Formula, Symmetry, Case, Method, Electron affinity [eV]
(010)-oriented K2PbSeTe surface, P21/m, 13.5 Å thick layer, DFT (PBEsol), 2.71
(010)-oriented Na2AgCl3 surface, Immm, 11.1 Å thick layer, mBEEF, 2.55